First-principles data

When ThCr2Si2-type SrPd2Sb2 in I4/mmm is calculated with MS2, the electronic density of states near the Fermi level (within about 0.2 eV) is 0.362 states/eV per atom. We ran GGA-PBEsol on Ag4PdNiSn2 in Pm (+1% biaxial strain in the (001) plane) and found that its electronic density of states near the Fermi level (within about 0.2 eV) is 0.410 states/eV per atom, its energy difference ΔE with respect to the unstrained lattice is 0.675 meV atom⁻¹ and its avg. in-plane stress (+ = tension) is 1.363 GPa. We ran r2SCAN+rVV10 on TlBiMo2O6 in Pmm2 (+3% biaxial strain in the (100) plane, other dimensions held) and found that its electronic density of states near the Fermi level (within about 0.2 eV) is 0.267 states/eV per atom and its avg. in-plane stress (+ = tension) is 11.00 GPa. We ran LDA on TiMoSi4 in Amm2 (+2.4% biaxial strain in the (100) plane) and found that its electronic density of states near the Fermi level (within about 0.2 eV) is 0.594 states/eV per atom.